| Crystal | Symmetry | System | Theory | Result |
|---|---|---|---|---|
| AlIn2As3(1 1 0) | #20 | 16.9 Å thick film | WC | conduction band minimum below the vacuum level 3.74 eV |
| K2N2F | C2/m | - | PET-MAD-S 1.6 (machine-learned potential) | volume per atom 18.2 A^3/atom |
| Zn2MgS2Se(1 0 0) | #44 | 7.8 Å thick film | BEEF-vdW | IP 6.25 eV |
| ZnSr4 | #139 | - | PBEsol | near-Fermi-level density of states (DOS, window half-width ≈ 0.4 eV) 1.093 states/eV per atom |